Al2Co4FeNb in P4/mmm, No. 123
functional: r2SCAN
ρ: 7.36 g/cm³
formation energy with respect to competing phases: 37 meV atom⁻¹
cohesion energy: 5.04 eV atom⁻¹
density of states at the Fermi level: 0.34 per eV per atom

ScCuS2 in P3m1, No. 156
functional: r2SCAN
ρ: 3.95 g/cm³
formation energy with respect to competing phases: -32 meV atom⁻¹